DFT results

Q: What does HSE06 ΔSCF on r²SCAN geometries give for the Si(Hf)–Ta(Hf) complex in baddeleyite-type hafnium dioxide (charge -1, atom: O with 1 Ta at 2.02 Å and 2 Hf at 2.10 to 2.12 Å, 2.0 Å from the defect) (remark: such values missed their lab check)?
A: The O 1s core-level shift relative to the same site in the perfect crystal is -0.66 eV and the O 1s binding energy minus its site-averaged value in the defect-free lattice is -0.40 eV.

Q: What does PBEsol ΔSCF on r²SCAN geometries give for the O(C)–S(C) complex in 4H-silicon carbide (4H polytype, charge +2, on the C site with 4 Si at 1.89 Å, atom: O with 3 Si at 1.76 to 1.95 Å, part of the defect) (remark: such values missed their lab check)?
A: The O 1s core-level binding energy shift relative to substitutional O on the C site in charge state +2 is -0.98 eV.